At the HSE06 level, CdMgTe2 in No. 115 shows a calculated band gap of 2.30 eV.